cubic GeIn4S4 (Pa-3, No. 205) was studied in HSE06, where its net magnetic moment equals 0.0 μB per atom.
Ru on Si's site in 6H-SiC (P63mc) was studied in r²SCAN, against HSE06's band edges, where its defect's donor level, below the conduction-band bottom equals 1.97 eV, its defect's acceptor level, above the valence-band top equals 2.76 eV and its defect's deepest level, from the nearer band edge equals 0.94 eV.